According to r2SCAN, V5NiRh2 (P-4m2) has a theoretical density of 8.24 g/cc, a crystal binding energy relative to isolated atoms of 5.15 eV atom⁻¹ and a N(E_F) of 0.762 per eV per atom.
According to r2SCAN, monoclinic CeY11Co35GaB24 (No. 8) has a theoretical density of 7.46 g/cc, a decomposition energy (negative if stable) of 56 meV per atom, a crystal binding energy relative to isolated atoms of 5.47 eV atom⁻¹ and a N(E_F) of 0.20 per eV per atom.
According to r2SCAN, tetragonal Pd4Cd3Al (No. 123) has a theoretical density of 10.06 g/cc, a decomposition energy (negative if stable) of 49 meV per atom, a crystal binding energy relative to isolated atoms of 3.44 eV atom⁻¹ and a N(E_F) of 0.39 per eV per atom.
At the r2SCAN level, orthorhombic RuIr2Ga4Sn (No. 34) shows a theoretical density of 11.66 g/cc, a crystal binding energy relative to isolated atoms of 4.81 eV atom⁻¹ and a N(E_F) of 0.035 per eV per atom.
At the r2SCAN+U level, CrSiO3 (Pnma) shows a theoretical density of 3.88 g/cc and a decomposition energy (negative if stable) of 110 meV per atom.
At the r2SCAN+rVV10 level, triclinic Cs2HgBe11NiHf12Te12 (No. 1) shows a theoretical density of 7.64 g/cc, a decomposition energy (negative if stable) of 22 meV per atom, a crystal binding energy relative to isolated atoms of 4.79 eV atom⁻¹ and a N(E_F) of 0.21 per eV per atom.
According to r2SCAN, monoclinic Ga5GeBiAs3 (No. 8) has a theoretical density of 5.82 g/cc, a decomposition energy (negative if stable) of 56 meV per atom, a crystal binding energy relative to isolated atoms of 3.12 eV atom⁻¹ and a N(E_F) of 0.18 per eV per atom.
According to r2SCAN, tetragonal Ge3SiO8 (No. 81) has a theoretical density of 3.32 g/cc and a crystal binding energy relative to isolated atoms of 5.31 eV atom⁻¹.